Computed values

Formula  Symmetry  Theory  Result
monoclinic GdLa15O24  C2  r2SCAN  switching barrier upper bound 117 meV/atom; polar well depth upper bound 117 meV/atom; ideal switching field upper bound 39.5 MV/cm; non-polar reference's energy above the crystal 117 meV/atom
monoclinic Ge2HfO7Sr  C2  r2SCAN  switching barrier upper bound 442 meV/atom; ideal switching field upper bound 133 MV/cm; non-polar reference's energy above the crystal 442 meV/atom